- MnFe3 [P4/mmm]: DFT (r2SCAN) (remark: doubtful: it includes the strain energy of another functional's geometry) enthalpy of formation 0.16 eV atom⁻¹
- ordered Ta0.8Nb0.2Mo [P4/mmm]: vdW-DF2 (remark: doubtful: it includes the strain energy of another functional's geometry) enthalpy of formation -0.12 eV atom⁻¹
- Na4Cd4P2BiSb [Pm]: vdW-DF3-opt1 (remark: doubtful: it includes the strain energy of another functional's geometry) enthalpy of formation -0.25 eV atom⁻¹
- FeCo4 [P-3m1]: hybrid DFT (HSE06) (remark: doubtful: it includes the strain energy of another functional's geometry) enthalpy of formation 0.05 eV atom⁻¹
- NbFeIrAl [F-43m]: r2SCAN+rVV10 (remark: doubtful: it includes the strain energy of another functional's geometry) enthalpy of formation -0.51 eV atom⁻¹
- Mo4W5Ir3Pt3Al9 [P1]: hybrid DFT (HSE06) enthalpy of formation -0.20 eV atom⁻¹
- ZnP2 [Pna2_1]: DFT (r2SCAN) enthalpy of formation -0.33 eV atom⁻¹; vs experiment: ZnP2 (tetragonal, P41212): formation enthalpy = -101.7 kJ/mol (298 K)
- ZrHf2S [Cmcm]: DFT (r2SCAN) enthalpy of formation -0.85 eV atom⁻¹